Relaxed structures from a DFT study of Au on Ga's site at the Ga core of the Frank partial of vacancy type in GaAs (F-43m)

They can include metastable forms and reference structures, such as a clean host or a free molecule. Learned potentials proposed many of the starting structures, and made any amorphous part.

The defect in the dipole's cell (As308AuGa307), relaxed in r2SCAN:
616
Lattice="21.3215 -21.2769 -1.8854 20.0624 21.2769 1.9412 0 0 16.0337" pbc="T T T"
As 23.97 -11.873 0.047
Ga 26.288 -11.038 0.023
As 26.289 -8.582 0.026
Ga 21.691 -7.756 0.046
Ga 28.535 -7.61 -0.005
Ga 7.864 -6.644 0.044
As 21.689 -5.314 0.041
As 28.521 -5.208 0.002
Ga 23.984 -4.54 0.021
As 7.914 -4.173 0.032
Ga 30.54 -3.834 0.018
Ga 10.276 -3.618 -0.033
Ga 3.357 -2.958 0.031
As 24.031 -2.111 -0.009
Ga 26.293 -1.268 0.01
As 3.505 -0.473 0.043
As 37.738 -0.353 0.047
As 19.115 -18.338 0.093
Ga 21.5 -17.577 0.095
As 21.587 -15.114 0.072
Ga 23.943 -14.335 0.058
Ga 16.949 -14.1 0.078
As 16.999 -11.636 0.07
Ga 19.344 -10.949 0.063
Ga 12.426 -10.407 0.078
As 19.37 -8.5 0.058
As 12.441 -7.951 0.089
Ga 14.807 -7.39 0.057
As 33.049 -7.405 0.063
Ga 35.271 -6.245 0.06
As 14.838 -4.958 0.057
Ga 17.182 -4.325 0.06
As 35.277 -3.724 0.062
Ga 37.642 -2.848 0.061
As 17.232 -1.906 0.081
Ga 19.544 -1.171 0.056
Ga 12.699 -0.59 0.092
Ga 29.508 -1.682 0.218
Ga 14.953 2.126 0.212
As 12.598 1.743 0.868
Ga 9.473 7.579 1.788
As 27.621 -1.966 1.931
As 7.363 6.188 1.938
As 14.092 7.668 1.925
As 9.533 10.042 1.88
Ga 11.674 11.37 1.928
Ga 27.462 -14.285 2.033
As 27.474 -11.781 2.037
Ga 29.683 -10.611 2.018
As 22.832 -8.591 2.047
As 29.753 -8.139 2.028
Ga 25.139 -7.772 2.03
As 25.123 -5.327 2.022
Ga 20.593 -4.455 2.049
Ga 27.361 -4.371 1.96
As 4.507 -3.838 2.033
Ga 6.895 -3.168 2.034
As 20.665 -2.019 2.049
Ga 22.969 -1.258 2.023
As 7.176 -0.653 2.022
As 34.13 -0.295 2.034
Ga 4.819 0.318 2.021
Ga 31.952 0.982 1.998
As 22.999 1.17 2.037
Ga 25.322 1.924 2.028
As 4.973 2.82 2.01
As 32.171 3.472 2.028
Ga 7.379 3.609 2.017
Ga 34.552 4.033 2.026
As 25.312 4.336 2.023
As 18.539 4.525 2.04
Ga 27.662 4.895 2.029
Ga 20.83 5.299 2.022
As 34.656 6.519 2.014
As 27.731 7.335 2.011
As 20.848 7.739 1.991
Ga 30.104 7.856 2.01
Ga 23.164 8.472 1.997
Ga 16.34 8.591 1.962
As 30.122 10.314 2.001
As 23.189 10.917 1.983
As 16.307 11.033 1.952
Ga 25.53 11.595 1.99
Ga 18.615 11.867 1.965
As 25.563 14.044 1.979
As 18.638 14.323 1.958
Ga 20.979 15.103 1.968
As 21.048 17.563 1.961
As 22.686 -18.405 2.104
Ga 17.949 -17.485 2.098
As 25.122 -15.145 2.066
As 18.068 -15.008 2.082
Ga 20.428 -14.276 2.078
As 20.477 -11.814 2.066
As 13.544 -11.339 2.071
Ga 22.812 -11.046 2.053
Ga 15.895 -10.717 2.073
As 15.915 -8.266 2.072
As 8.957 -7.572 2.056
Ga 18.261 -7.622 2.063
Ga 11.305 -6.965 2.063
Ga 31.852 -6.719 2.07
As 18.281 -5.186 2.065
As 11.32 -4.481 2.068
As 31.831 -4.155 2.086
Ga 13.728 -4.112 2.064
Ga 34.058 -2.9 2.058
As 13.701 -1.716 2.071
Ga 16.077 -1.07 2.076
Ga 38.97 0.459 2.053
As 16.255 1.322 2.087
Ga 18.525 2.095 2.057
Ga 13.995 5.272 2.124
As 11.571 4.753 2.537
As 12.745 1.504 3.382
As 10.851 6.893 3.662
Ga 12.896 8.293 3.906
As 12.89 10.729 3.926
As 15.147 14.261 3.949
As 19.983 20.878 3.95
Ga 26.281 -11.024 4.04
As 26.289 -8.558 4.039
As 12.444 -7.94 4.045
Ga 28.52 -7.522 4.014
As 33.068 -7.437 4.044
As 21.697 -5.313 4.05
As 28.46 -5.095 4.013
Ga 23.994 -4.539 4.027
Ga 3.358 -2.961 4.029
As 24.103 -2.11 4.014
Ga 26.398 -1.27 3.998
Ga 19.552 -1.167 4.049
As 3.51 -0.476 4.001
Ga 1.173 0.398 3.997
As 30.734 0.431 4.038
Ga 35.395 0.531 4.045
As 26.444 1.114 4.037
Ga 21.87 2.01 4.04
Ga 15.042 2.119 4.023
As 8.555 2.615 4.045
As 35.63 3.059 4.039
Ga 3.754 3.654 3.996
As 28.766 4.044 4.04
As 21.92 4.446 4.032
Ga 31.141 4.471 4.048
Ga 24.23 5.176 4.038
Ga 17.434 5.35 4.042
As 31.213 6.93 4.02
Ga 33.577 7.478 4.021
As 24.276 7.609 4
As 17.44 7.784 3.985
Ga 26.617 8.259 3.989
Ga 19.739 8.585 3.996
As 26.644 10.696 3.988
As 19.75 11.034 3.976
Ga 29.015 11.244 4.002
Ga 15.133 11.783 3.955
Ga 22.078 11.793 3.984
As 22.122 14.25 3.974
Ga 24.475 14.964 3.984
Ga 17.469 15.133 3.96
As 17.507 17.602 3.953
Ga 19.877 18.401 3.96
As 19.117 -18.338 4.107
Ga 21.503 -17.579 4.109
As 21.587 -15.116 4.085
Ga 23.943 -14.336 4.073
Ga 16.952 -14.099 4.085
As 23.965 -11.87 4.06
As 17.001 -11.636 4.075
Ga 19.346 -10.948 4.07
Ga 12.434 -10.395 4.061
As 19.373 -8.499 4.065
Ga 21.695 -7.757 4.053
Ga 14.807 -7.37 4.083
Ga 7.857 -6.64 4.06
Ga 35.276 -6.244 4.063
As 14.831 -4.932 4.091
Ga 17.181 -4.322 4.071
As 7.899 -4.166 4.063
Ga 30.528 -3.777 4.118
As 35.282 -3.717 4.055
Ga 37.647 -2.843 4.067
As 17.238 -1.903 4.061
Ga 12.705 -0.783 4.13
As 37.735 -0.348 4.057
Ga 8.249 0.112 4.147
As 19.566 1.264 4.085
As 15.171 4.513 4.084
Ga 10.266 -3.643 4.174
Ga 11.027 3.096 4.249
As 10.351 -1.223 4.812
Ga 28.707 1.713 4.768
Au 29.589 -1.504 4.941
Ga 9.56 7.333 5.786
As 9.599 9.888 5.831
Ga 29.709 -10.656 5.95
As 7.351 6.151 5.899
As 13.994 7.537 5.937
Ga 11.68 11.331 5.924
Ga 27.496 -14.307 6.045
As 27.487 -11.799 6.033
As 29.755 -8.169 5.997
Ga 25.117 -7.805 6.047
Ga 31.867 -6.776 6.036
As 25.07 -5.372 6.049
As 4.471 -3.853 6.042
Ga 22.982 -1.268 6.027
Ga 4.67 0.339 6.031
Ga 32.016 0.925 6.05
As 22.963 1.16 6.037
Ga 25.253 1.887 6.018
As 4.956 2.822 6
Ga 7.378 3.602 6.017
Ga 34.551 4.039 6.047
As 25.352 4.319 6.022
Ga 27.688 5.016 6.012
Ga 20.813 5.288 6.036
As 34.66 6.522 6.031
As 27.719 7.422 6.005
As 20.86 7.732 5.996
Ga 30.108 7.875 6.018
Ga 16.252 8.523 5.979
Ga 23.174 8.473 6
As 30.13 10.329 6.009
As 23.191 10.916 5.989
As 16.284 10.986 5.963
Ga 25.535 11.576 5.997
Ga 18.595 11.845 5.975
As 25.563 14.031 5.991
As 18.63 14.308 5.966
Ga 20.973 15.095 5.974
As 21.047 17.558 5.964
As 22.698 -18.404 6.117
Ga 17.946 -17.487 6.109
As 25.14 -15.146 6.075
As 18.062 -15.009 6.093
Ga 20.42 -14.28 6.087
As 20.468 -11.82 6.076
As 13.536 -11.314 6.08
Ga 22.8 -11.058 6.065
Ga 15.896 -10.727 6.08
As 22.813 -8.607 6.06
As 15.919 -8.283 6.075
As 8.971 -7.578 6.062
Ga 18.263 -7.625 6.072
Ga 11.354 -7.093 6.077
As 18.283 -5.19 6.072
As 11.406 -4.665 6.082
Ga 20.597 -4.458 6.057
Ga 27.32 -4.516 6.067
As 31.897 -4.22 6.073
Ga 13.74 -4.008 6.098
Ga 6.836 -3.169 6.064
Ga 34.1 -2.905 6.066
As 27.479 -2.119 6.083
As 20.663 -2.025 6.057
As 13.85 -1.563 6.138
Ga 16.198 -1.028 6.081
As 6.926 -0.637 6.083
As 34.183 -0.311 6.068
Ga 38.979 0.458 6.065
As 16.056 1.375 6.129
Ga 18.391 2.11 6.072
As 32.182 3.45 6.057
As 18.51 4.537 6.065
Ga 13.897 5.087 6.069
As 12.111 3.44 6.38
As 10.38 -1.187 7.339
Ga 28.65 1.795 7.253
As 10.708 6.869 7.84
Ga 12.829 8.215 7.933
As 12.872 10.681 7.933
Ga 26.286 -11.045 8.046
As 26.284 -8.59 8.047
Ga 28.536 -7.635 8.039
As 33.064 -7.429 8.047
As 28.509 -5.232 8.043
As 7.914 -4.173 8.048
Ga 10.276 -3.618 7.983
Ga 3.357 -2.958 8.048
Ga 8.335 0.208 7.962
Ga 1.172 0.399 8.038
As 30.584 0.492 8.038
As 26.424 1.144 8.024
As 19.574 1.26 8.043
Ga 21.877 2.009 8.041
As 8.589 2.823 8.044
Ga 3.774 3.654 8.005
As 28.749 4.094 8.007
As 21.928 4.445 8.032
Ga 31.132 4.488 8.038
Ga 24.235 5.178 8.007
As 31.212 6.943 8.027
Ga 33.573 7.497 8.029
As 24.275 7.61 8.009
As 17.448 7.784 7.979
Ga 26.618 8.251 8.026
Ga 19.744 8.583 7.989
As 26.642 10.688 8.009
As 19.751 11.031 7.98
Ga 29.01 11.242 8.011
Ga 15.112 11.766 7.957
Ga 22.077 11.788 7.989
As 22.113 14.244 7.981
As 15.143 14.253 7.953
Ga 24.462 14.953 7.988
Ga 17.467 15.132 7.966
As 17.51 17.603 7.96
Ga 19.885 18.404 7.968
As 20.008 20.881 7.959
As 19.116 -18.341 8.114
Ga 21.501 -17.579 8.114
As 21.586 -15.117 8.09
Ga 23.943 -14.339 8.077
Ga 16.947 -14.101 8.096
As 23.967 -11.877 8.066
As 16.998 -11.636 8.088
Ga 19.343 -10.949 8.081
Ga 12.428 -10.404 8.096
As 19.371 -8.499 8.077
As 12.442 -7.949 8.106
Ga 21.692 -7.756 8.068
Ga 14.81 -7.387 8.075
Ga 7.864 -6.644 8.061
Ga 35.278 -6.248 8.068
As 21.691 -5.311 8.067
As 14.841 -4.955 8.075
Ga 23.989 -4.545 8.066
Ga 17.186 -4.323 8.078
Ga 30.547 -3.9 8.073
As 35.289 -3.723 8.075
Ga 37.652 -2.845 8.079
As 24.086 -2.112 8.05
As 17.24 -1.904 8.097
Ga 29.575 -1.703 8.104
Ga 19.556 -1.171 8.071
Ga 26.352 -1.233 8.118
Ga 12.697 -0.589 8.106
As 3.505 -0.472 8.06
As 37.739 -0.351 8.076
Ga 35.397 0.522 8.081
As 35.632 3.051 8.051
As 15.11 4.53 8.113
Ga 17.388 5.353 8.074
Ga 14.952 2.125 8.227
Ga 10.733 4.358 8.158
As 12.597 1.744 8.883
Ga 9.473 7.578 9.797
As 14.091 7.668 9.938
As 9.53 10.041 9.885
Ga 11.679 11.351 9.924
Ga 29.689 -10.629 10.034
Ga 27.406 -4.386 10.042
As 4.507 -3.84 10.05
As 7.177 -0.654 10.039
Ga 4.821 0.318 10.037
As 22.996 1.176 10.05
Ga 25.31 1.946 10.037
As 4.974 2.82 10.027
Ga 7.379 3.609 10.032
As 25.306 4.353 10.035
Ga 27.654 4.907 10.031
Ga 20.829 5.301 10.034
As 7.363 6.188 9.952
As 34.653 6.519 10.034
As 27.73 7.344 10.02
As 20.848 7.741 10.005
Ga 30.104 7.863 10.032
Ga 23.164 8.473 10.009
Ga 16.34 8.59 9.977
As 30.123 10.32 10.02
As 23.189 10.918 9.997
As 16.308 11.032 9.966
Ga 25.531 11.593 10.003
Ga 18.616 11.867 9.981
As 25.564 14.043 9.994
As 18.639 14.323 9.974
Ga 20.98 15.102 9.984
As 21.049 17.563 9.978
As 22.688 -18.407 10.121
Ga 17.945 -17.489 10.115
As 25.122 -15.148 10.084
As 18.065 -15.01 10.1
Ga 20.426 -14.276 10.095
Ga 27.463 -14.291 10.051
As 20.478 -11.813 10.084
As 27.475 -11.79 10.056
As 13.544 -11.337 10.089
Ga 22.814 -11.045 10.072
Ga 15.895 -10.716 10.091
As 22.837 -8.587 10.068
As 15.916 -8.266 10.09
As 29.768 -8.169 10.055
Ga 25.146 -7.768 10.055
As 8.957 -7.569 10.073
Ga 18.262 -7.621 10.082
Ga 11.305 -6.964 10.081
Ga 31.892 -6.777 10.067
As 25.147 -5.317 10.056
As 18.282 -5.185 10.085
As 11.32 -4.48 10.085
Ga 20.594 -4.453 10.073
As 31.89 -4.268 10.074
Ga 13.727 -4.11 10.08
Ga 6.895 -3.168 10.051
Ga 34.062 -2.922 10.071
As 20.67 -2.017 10.07
As 27.74 -1.957 10.067
As 13.697 -1.715 10.085
Ga 22.974 -1.251 10.052
Ga 16.072 -1.068 10.086
As 34.083 -0.299 10.065
Ga 38.971 0.456 10.077
Ga 31.882 0.99 10.066
As 16.255 1.324 10.102
Ga 18.524 2.097 10.067
As 32.164 3.474 10.053
Ga 34.547 4.033 10.05
As 18.538 4.527 10.054
Ga 13.994 5.273 10.139
As 11.57 4.755 10.55
As 12.745 1.506 11.399
As 10.849 6.894 11.676
Ga 12.894 8.294 11.919
As 12.887 10.73 11.938
Ga 28.513 -7.584 12.044
As 28.501 -5.188 12.048
Ga 3.358 -2.963 12.047
As 3.512 -0.478 12.017
Ga 1.177 0.396 12.014
Ga 15.041 2.122 12.04
Ga 3.755 3.652 12.014
As 21.915 4.452 12.046
As 31.212 6.931 12.04
Ga 33.574 7.479 12.041
As 24.274 7.618 12.015
As 17.439 7.785 12.002
Ga 26.615 8.264 12.003
Ga 19.739 8.585 12.013
As 26.644 10.7 12.003
As 19.75 11.034 11.993
Ga 29.015 11.247 12.02
Ga 15.131 11.78 11.969
Ga 22.078 11.791 12
As 22.121 14.249 11.991
As 15.147 14.258 11.962
Ga 24.476 14.962 12.001
Ga 17.469 15.131 11.975
As 17.51 17.6 11.971
Ga 19.879 18.399 11.978
As 19.984 20.876 11.97
As 19.117 -18.342 12.121
Ga 21.502 -17.582 12.125
As 21.585 -15.118 12.102
Ga 23.94 -14.341 12.091
Ga 16.944 -14.107 12.101
As 23.962 -11.876 12.078
As 16.999 -11.641 12.092
Ga 26.276 -11.04 12.06
Ga 19.344 -10.95 12.088
Ga 12.433 -10.394 12.078
As 26.281 -8.581 12.06
As 19.374 -8.5 12.084
As 12.443 -7.939 12.061
Ga 21.697 -7.755 12.073
As 33.076 -7.457 12.069
Ga 14.806 -7.37 12.1
Ga 7.857 -6.639 12.077
Ga 35.278 -6.255 12.079
As 21.703 -5.311 12.071
As 14.828 -4.932 12.107
Ga 24.004 -4.543 12.061
Ga 17.176 -4.322 12.088
As 7.899 -4.165 12.08
Ga 30.548 -3.867 12.068
As 35.284 -3.73 12.072
Ga 37.644 -2.846 12.084
As 24.087 -2.111 12.051
As 17.224 -1.902 12.072
Ga 29.524 -1.697 12.118
Ga 19.532 -1.162 12.056
Ga 26.358 -1.243 12.088
Ga 12.704 -0.781 12.147
As 37.722 -0.351 12.075
As 30.541 0.489 12.072
Ga 35.372 0.517 12.061
As 26.402 1.14 12.055
As 19.559 1.268 12.098
Ga 21.861 2.019 12.053
As 8.556 2.615 12.061
As 35.626 3.048 12.056
As 28.74 4.104 12.061
As 15.169 4.517 12.101
Ga 31.126 4.472 12.068
Ga 24.224 5.188 12.054
Ga 17.434 5.351 12.058
Ga 10.265 -3.642 12.191
Ga 8.249 0.112 12.164
Ga 11.028 3.1 12.264
As 10.35 -1.222 12.83
Ga 28.615 1.814 12.826
Ga 9.562 7.328 13.804
As 7.352 6.147 13.917
As 9.603 9.876 13.85
Ga 11.684 11.322 13.946
Ga 29.718 -10.665 13.973
As 29.778 -8.188 14.018
Ga 27.406 -4.369 14.049
Ga 22.926 -1.258 14.035
Ga 4.671 0.338 14.048
Ga 25.222 1.909 14.046
As 4.957 2.821 14.017
Ga 7.38 3.6 14.035
As 25.341 4.337 14.04
Ga 27.672 5.049 14.041
As 34.65 6.508 14.046
As 27.713 7.447 14.03
As 13.989 7.545 13.958
As 20.86 7.732 14.014
Ga 30.107 7.877 14.037
Ga 16.25 8.524 13.997
Ga 23.174 8.473 14.021
As 30.13 10.331 14.027
As 23.19 10.916 14.008
As 16.28 10.987 13.981
Ga 25.535 11.575 14.015
Ga 18.592 11.844 13.993
As 25.562 14.03 14.008
As 18.627 14.307 13.984
Ga 20.971 15.093 13.991
As 21.047 17.556 13.983
As 22.698 -18.405 14.133
Ga 17.945 -17.486 14.12
As 25.14 -15.147 14.091
As 18.064 -15.007 14.108
Ga 20.423 -14.274 14.103
Ga 27.497 -14.31 14.063
As 20.477 -11.811 14.093
As 27.491 -11.803 14.051
As 13.533 -11.319 14.095
Ga 22.811 -11.041 14.082
Ga 15.893 -10.731 14.095
As 22.836 -8.584 14.077
As 15.916 -8.286 14.091
Ga 25.144 -7.758 14.063
As 8.97 -7.578 14.079
Ga 18.259 -7.628 14.088
Ga 11.354 -7.093 14.093
Ga 31.888 -6.764 14.063
As 25.147 -5.31 14.063
As 18.277 -5.193 14.086
As 11.405 -4.665 14.099
Ga 20.588 -4.459 14.071
As 31.892 -4.254 14.072
Ga 13.738 -4.008 14.114
As 4.471 -3.854 14.06
Ga 6.836 -3.168 14.081
Ga 34.077 -2.939 14.077
As 20.623 -2.025 14.062
As 27.731 -1.945 14.059
Ga 16.194 -1.026 14.097
As 6.927 -0.637 14.1
As 34.139 -0.332 14.073
Ga 38.98 0.454 14.075
Ga 31.934 0.859 14.073
As 22.939 1.168 14.053
As 16.055 1.377 14.146
Ga 18.39 2.112 14.09
As 32.158 3.402 14.058
Ga 34.529 4.019 14.057
As 18.509 4.539 14.083
Ga 13.896 5.093 14.088
Ga 20.813 5.29 14.056
As 13.847 -1.563 14.155
As 12.11 3.446 14.396
Ga 28.607 1.805 15.301
As 10.381 -1.187 15.357
As 10.708 6.871 15.863
Ga 8.336 0.208 15.98
As 26.384 1.122 16.029
Ga 3.774 3.653 16.022
As 28.736 4.106 16.028
Ga 31.125 4.469 16.043
Ga 24.235 5.178 16.035
As 31.21 6.929 16.039
Ga 33.569 7.491 16.043
As 24.273 7.61 16.031
As 17.447 7.784 15.997
Ga 12.826 8.222 15.959
Ga 19.744 8.582 16.008
As 12.865 10.689 15.966
As 26.64 10.692 16.032
As 19.75 11.03 15.998
Ga 29.009 11.242 16.029
Ga 15.109 11.767 15.978
Ga 22.076 11.788 16.008
As 22.112 14.243 15.999
As 15.138 14.253 15.977
Ga 24.462 14.952 16.006
Ga 17.463 15.129 15.985
As 17.506 17.601 15.978
Ga 19.882 18.402 15.985
As 20.009 20.879 15.973
Ga 1.171 0.399 16.053
As 30.541 0.493 16.076
Ga 35.398 0.518 16.068
As 19.569 1.26 16.064
Ga 21.871 2.011 16.068
As 8.59 2.823 16.062
As 35.63 3.048 16.058
As 21.927 4.446 16.054
As 15.11 4.531 16.131
Ga 17.389 5.353 16.093
Ga 26.614 8.256 16.055
Ga 10.733 4.36 16.179
